{"compound": "orthorhombic HoNiAl2", "space_group": "Cmcm", "method": "r2SCAN", "shear modulus [GPa]": 64.9, "E [GPa]": 160, "Poisson coefficient": 0.23, "density [g/cm³]": 6.63, "inverse volume compressibility [GPa]": 99.1, "elastic anisotropy index Aᵁ": 0.51}